{"formula": "amorphous InGaZnO₄ with a low mass density of 5.24 g cm⁻³", "case": "O atom (bonded to 2 In and 1 Ga; 3.12 Å from the defect) at an O vacancy (charge +2; the missing O was bonded to 2 In and 1 Ga; nearest metals In at 2.4 Å, Ga at 2.5 Å, In at 2.6 Å, Ga at 3.2 Å and In at 3.4 Å)", "xc": "LAK on r2SCAN geometries", "remark": "such values missed their lab check; a learned potential made the glass", "electric quadrupole coupling constant C_Q of the O-17 nucleus [MHz]": 4.43}